hydroxylated monoclinic HfO2(-111), with 2.3 terminal OH and 2.3 bridging OH per nm², O atom (in C6H19N3OTa; bonded to H and Ta, and to Hf of the surface; donating an H bond to O) of the adsorbed product of the step O-Ta(NMe2)4* + H2O → O-Ta(NMe2)3(OH)* + HNMe2 (earlier: Ta(NMe2)5 binds at O-H and loses NMe2 as HNMe2), coverage 0.76 per nm² | PBEsol ΔSCF on r2SCAN+rVV10 geometries (remark: its lab check passed, but had no case like this; the product may have lower forms) | binding energy Eb of the oxygen 1s level with respect to the vacuum level of the surface without adsorbates (calibrated to one measured line): 536.48 eV | ΔBE(O 1s) vs. the substrate peak: 1.13 eV
HfC (Fm-3m), Ta migration by the vacancy mechanism, on Hf's site, paired with a vacancy of Hf | RPBE on r2SCAN geometries (remark: not checked against measurements; activation energies built on it missed their lab check) | activation energy for migration in three dimensions: 6.09 eV | highest saddle-point energy for solute jumps, relative to the most stable solute–vacancy pair: 6.09 eV
amorphous In-Zn oxide (In:Zn = 2:1), O atom (neighbours Zn at 1.96 Å (which has 4 O), In at 2.18 Å (5 O), In at 2.19 Å (6 O), In at 2.20 Å (5 O); 2.42 Å from the defect) at an O vacancy (charge +2; the missing O was bonded to 2 In and 2 Zn; nearest metals Zn at 2.1 Å, In at 2.4 Å, Zn at 2.5 Å, In at 2.7 Å and In at 3.2 Å) | r²SCAN (remark: not checked against measurements; a learned potential made the glass; without the cell's charged background, about 0.2 eV higher per unit of positive charge; with the core hole its sign may differ) | initial-state O 1s binding energy relative to the average for oxygen in the defect-free film: 0.15 eV | initial-state O 1s core-level binding energy shift relative to the same atom in the defect-free structure: 0.69 eV
alpha-Al2O3 (R-3c, rhombohedral), (V_O + Hf_Al) complex, charge -2, spin 1/2, about C1 symmetry, nucleus: Al with 6 O at 1.79 to 2.00 Å, 3.0 Å from the atom with the most spin | DD-PBE0 on HSE06 geometries | spin density integrated over the atom's Voronoi cell: 0.004 electrons
Hf0.5Zr0.5O2 in the monoclinic P21/c phase, anion-codoped with N (3.12% of anion sites) and F (3.12% of anion sites), fully relaxed, single Hf16Zr16O60N2F2 SQS | r²SCAN (remark: not checked against measurements) | min(apc, bpc, cpc): 5.150 Å | length of the middle pseudocubic axis: 5.198 Å | longest pseudocubic lattice parameter: 5.324 Å
amorphous InGaZnO4 surface carrying 6.9 × 10¹⁴ OH/cm², band of the antisymmetric deformation of CH3 bonded to C (2 modes per cell) at the reacting site after the step O-H* + ZnEt2 → O-ZnEt* + C2H6, cell area 1.2 nm² | PBEsol (remark: not checked against measurements; one small patch, and a learned potential made the glass; the product may have lower forms) | infrared intensity I⊥ (per cell, field perpendicular to the surface plane): 2.3 km/mol
rock salt-type GaN:Be,Sn (12.5% Be, 12.5% Sn, relative to all cations), fully relaxed, single Ga36Be6Sn6N48 SQS | PBEsol (remark: not checked against measurements) | a-axis lattice constant: 4.284 Å
bare (10-10) face of AlN, W atom (in C10H24N3W; bonded to 3 N, and to 3 N and Al of the surface) of reacted W(NtBu)2(NMe2)2 (split into C10H24N3W (on Al and N) and C2H6N (on Al)), at a coverage of 0.59/nm² | r2SCAN on r2SCAN+rVV10 geometries (remark: other products may be lower) | ground-state partial charge on W from Bader analysis: 2.41 e
Fe_4 on O-terminated TiN(111), O filling every site of the next N layer, most favorable stacked or standing-up configuration | r2SCAN+rVV10 (remark: an idealized termination) | shortest intracluster Fe–Fe distance: 2.35 Å | shortest bond length to surface O: 2.04 Å | Q_Bader of the cluster: 2.45 e | μ_spin(cluster), Hirshfeld: 12.8 μ_B | cluster adhesion energy referenced to the unrelaxed gas-phase cluster in its supported shape (positive means bound): 4.98 eV
low quartz (SiO2), Tc_Si defect, spin-polarized, total moment 2 μB at charge state +1 and 1 μB at charge state 0 | HISS (remark: the spin is unsure; this method missed its lab check) | (1+/0) defect level above the top of the valence band: 3.87 eV | (1+/0) defect level below the bottom of the conduction band: 5.10 eV
Pt(111) (clean surface), ordered monolayer of the alkyne C8H6 (R-C≡CH → RCC* + ½ H2, R = phenyl), 5 molecules per square nanometre, with 2 in the computational cell | optB88-vdW on rev-vdW-DF2 geometries (remark: not checked against measurements; includes a rearrangement of the surface) | average reaction energy per adsorbate (uncoated surface and gas as reference, negative = favourable): -1.68 eV
H-covered GaP(001)-2×2, reaction Ga(CH3)3(g) + H* → Ga(CH3)2* + CH4(g) (exchange with a surface group; the molecule's C atom bonds to the surface group's H atom, and the rest of the molecule stays on the surface) at a surface P atom, 1 H atom per dimer, A_cell = 1.18 nm² | ωB97M-V//r2SCAN+rVV10 (remark: not checked against measurements) | energy change on going from the separated reactants to the separated products: -0.93 eV | energy of reaction from isolated reactants to isolated products, at the best site identified: -1.25 eV | reaction energy ΔE, separated reactants → adsorbed products (before desorption): -1.16 eV
non-crystalline In-Ga oxide of metal composition In:Ga = 1:1, O atom (bonded to 2 In and 1 Ga; 2.30 Å from the defect) at an O vacancy holding one H (charge -1; as H on metal; the missing O was bonded to 1 In and 3 Ga; nearest metals In at 1.5 Å, Ga at 1.7 Å, Ga at 2.1 Å, Ga at 2.7 Å and Ga at 3.0 Å) | r²SCAN (remark: not checked against measurements; a learned potential made the glass; metals trap two of the electrons, and in HSE06 such forms are almost never as stable as charge +1; includes a lasting rearrangement of the glass; without the cell's charged background, about 0.2 eV higher per unit of positive charge; with the core hole its sign may differ) | initial-state O 1s binding energy relative to the average for oxygen in the defect-free film: -0.48 eV | initial-state O 1s core-level binding energy shift relative to the same atom in the defect-free structure: -0.29 eV
NH2NH* on hfac-precovered Rh(111) (1.3 hfac/nm²), 1.57 nm² cell, hfac: hexafluoroacetylacetonate | optB88-vdW//rev-vdW-DF2 (remark: the same calculation in rev-vdW-DF2 missed its lab check on clean surfaces; the clean surface's cell may differ in width) | ΔΔE_ads vs. clean surface (positive = weaker binding): -0.36 eV
short-circuited Ru(0001)/HfO2(111)/Ru(0001) capacitor with a polar Pca2_1 film, 6 cation planes thick, hcp Ru strained to fit the film, abrupt single-domain model, polarization counted from cubic fluorite, with 1/2 H added for each outermost cation at its top interface, polarized toward the top interface | r2SCAN+rVV10 (remark: not checked against measurements) | ratio of the out-of-plane polarization in the middle of the film to that of the bulk: 106 %
HfZrO4 (P-1), W on Hf's site, an ordered alloy | HSE06 (remark: a charge may not be stable; the carriers may be the host's own) | lowest charge state that is stable: -4 e
reaction acac* → CH3CCHC(CH3)O* + O* on Al/Ru-terminated RuAl(110), acac: acetylacetonate | optB88-vdW//rev-vdW-DF2 (remark: the same calculation in rev-vdW-DF2 missed its lab check) | barrier height from the adsorbed reactant to the transition state: 0.45 eV
(2×1) Si(100) with one chlorine atom chemisorbed on each atom of the surface dimers, etch step (*Si)2(*SiCl)SnCl + Cl2(g) → (*Si)2SnCl2 + *SiCl2 (Cl2 breaking the Sn-Si dimer bond; Sn in place of the reacting Si atom), 1.18 nm² surface cell | RPBE//r2SCAN+rVV10 (remark: r2SCAN+rVV10 missed its lab check on barriers; a lower path may exist; a spin crossing wasn't calculated; a state is metallic, and so sensitive to the k-mesh; its electronic state is in doubt; other bonds change too; the product isn't quite the equation's) | Ea (reverse): 2.29 eV
thermal ALD of CoSi2 on Co/Si-terminated CoSi2(110) from Co(Me-amd)2, then Si2Cl6, then H2, doses: 10 Pa for 2 s then 100 Pa for 10 s then 100 Pa for 10 s, with 5 s purges, Me-amd: N,N'-dimethylacetamidinate | a mean-field microkinetic model on optB88-vdW//rev-vdW-DF2 (worse than guessing on published processes) (remark: this model missed its lab check; the model has no sink for the precursor's carbon, so any that stays limits growth; self-limited growth, off the film's composition, with solid Si3N4 favoured) | net growth per cycle (GPC) of Co at 200 °C: 0.74 atoms/nm² | net growth per cycle (GPC) of Si at 200 °C: 0.74 atoms/nm²
the reaction Ir(MeCp)(cod)* → Ir(MeCp)* + cod* on Ir(211) precovered with 7.7 O per nm², 1.82 nm² cell, cod: 1,5-cyclooctadiene | harmonic transition-state theory on RPBE//rev-vdW-DF2 (remark: DFT didn't follow the whole path; may be too fast, as any rise to the separated fragments isn't counted) | log10 of the reactive uptake coefficient at 300 °C, excluding site blocking by the layer: -10.5
the reactant complex of the gas-phase ligand exchange MoOF4 + Al(N(CH3)2)3 → MoO(N(CH3)2)F3 + Al(N(CH3)2)2F, singlet | r2SCAN-D4//ωB97X-D3(BJ) (remark: not checked against measurements) | enthalpy relative to the separated reactants at 298 K: -114.4 kJ mol⁻¹
Na adatom on a free-standing 1H-TaS2 monolayer with a V_S2 column vacancy (top and bottom S of the same column missing) | rev-vdW-DF2 (remark: not checked against measurements) | energy barrier for passing through the monolayer from its lowest-energy site: 3.27 eV
beta-Si3N4 (P63/m, hexagonal), (Si_N + B_Si) complex, N site type: 3 × Si at mean 1.73 Å, spin polarization 1 μB at q = -1 and 0 μB at q = -2, metastable minimum used for q = -2 | DD-r2SCAN (remark: one charge is never the lowest (negative U); the same atoms are lower as another defect; such values missed their lab check) | emission FWHM at 0 K for hole capture in charge state -2: 0.59 eV
alpha-GaN, (N_i + Fe_Ga) complex, charge +1, spin 5/2, about C1 symmetry, nucleus: Ga with 4 N at 1.89 to 1.91 Å, 3.63 Å from the atom with the most spin | PBEsol on HSE06 geometries (remark: a state with opposed spins is lower; not HSE06's ground state; the isotropic part lacks core polarization) | isotropic hyperfine parameter a(⁶⁹Ga): -6.74 MHz | Ga-69 dipolar hyperfine constant A_dip (A∥ = A_iso + 2A_dip): -0.46 MHz